Computed values

* hydroxylated m-HfO2 (-111) surface, terminal OH density 2.3 nm⁻² and bridging OH density 2.3 nm⁻², following replacement of 0.8 OH nm⁻² by F, reaction OH(surface) + HF(g) → F(surface) + H2O(g), 1.31 nm² surface cell: HSE06//r²SCAN+rVV10 (remark: not checked against measurements) cumulative average reaction energy up to this coverage, starting from zero -0.62 eV